transition-state theory on r²SCAN+rVV10 (no better than guessing on published processes) predicts that the initial uptake of (cyclopentadienyl)tris(dimethylamido)hafnium after the inhibitor benzaldehyde (100 Pa; a full layer wherever it stays) on bare Ru(0001) surface relative to amorphous HfO₂ with 6.7 OH nm⁻² (precursor at 10 Pa) (remark: this method missed its lab check on sticking probabilities; first steps on ideal surfaces, not a film's selectivity; one patch of a glass that a learned potential made; this approach missed its lab check on selectivity; uptake on Ru(0001) may be too high) has a log10[uptake rate on Ru(0001) / uptake rate on HfO₂] at 150 °C of -12.8, a log10[uptake rate on Ru(0001) / uptake rate on HfO₂] at 250 °C of -12.5 and a log10[uptake rate on Ru(0001) / uptake rate on HfO₂] at 350 °C of -12.2.